Simulation summary

We ran DFT-r2SCAN on an O atom (bonded to 4 Zn; 3.13 Å from the defect) at an O vacancy (charge 0; the missing O was bonded to 4 Zn; nearest metals Zn at 1.5 Å, Zn at 1.8 Å, Zn at 1.9 Å, Zn at 3.2 Å and Zn at 3.3 Å) in amorphous In-Ga-Zn oxide (In:Ga:Zn = 1:1:4) (remark: such values missed their lab check; a learned potential made the glass) and found that its ¹⁷O C_Q is -2.39 MHz and its quadrupolar asymmetry parameter η$_Q$ is 0.36.

We ran DFT-HSE06 on wurtzite-structure AlN containing 12.5 at.% strontium and 12.5 at.% silicon relative to total cations (no applied stress, one SQS realization with cell contents Al$_{36}$Sr$_6$Si$_6$N$_{48}$) (remark: the same calculation in r2SCAN+rVV10 missed its lab check) and found that its ordinary component of the high-frequency dielectric tensor, E ⊥ c is 4.44 and its ion-clamped dielectric constant parallel to c is 4.52.

We ran transition-state theory on r²SCAN+rVV10 on the reaction N-H* + MoCl5 → N-MoCl4* + HCl at a full inhibitor layer of (dimethylamino)trimethylsilane (bound by SiMe3(NMe2) + H* → SiC3H9* + C2H7N; 2.5 per nm²), less one molecule per cell, on NH$_2$/OH/NH-terminated amorphous Si$_2$N$_2$O (1.7, 3.4 and 3.4 groups/nm², respectively) (supercell area 1.18 nm², p$_{gas}$ = 10 Pa) (remark: not checked against measurements; its edge-sharing tetrahedra may be unusually reactive; one patch of a glass that a learned potential made; the slab has a lower form; with estimated vibrations) and found that its log10 of the attempt frequency for reaction from the adsorbed state in s⁻¹ at 400 °C is 11.0 and its log10 of the rate constant from the adsorbed state in s⁻¹ at 400 °C is 4.4.

We ran PBEsol on HSE06 geometries on a copper-on-hafnium substitution in hafnium zirconate in Pc, No. 7 (polar orthorhombic phase, Hf and Zr in alternate (001) planes, charge +2, spin 3/2, about C1 symmetry, nucleus: O with 1 Zr at 2.22 Å, 1 Hf at 2.25 Å and 1 O at 2.50 Å, with the most spin) (remark: a lower, rearranged state exists) and found that its Fermi contact hyperfine coupling a$_{iso}$ of ¹⁷O is -11.4 MHz, its ¹⁷O axial hyperfine parameter b with A∥ = a + 2b is -34.1 MHz, its eQV_zz/h at the ¹⁷O nucleus is -11.7 MHz and its site spin magnetisation (Voronoi-cell integration) is 0.794 electrons.